rev-vdW-DF2 predicts that substitutional Bi (Bi_Pt) in Pt (substitution level 1/27) (remark: doubtful: it includes the strain energy of another functional's geometry) has a substitutional energy of 0.37 eV.
PET-OMat-S (machine-learned potential) gives Ti4Ag3 [I4/mmm] a mean atomic volume of 17.4 Å³ per atom.
HSEsol gives a (110)-oriented surface of V3AsN [Cmcm] (5.9-Å-thick slab) an electronic DOS in a window of about ±0.2 eV centered on the Fermi energy of 0.520 states/eV per atom.
HSE06+D3 gives NbPo2H [R3m] a mean atomic volume of 21.3 Å³ per atom.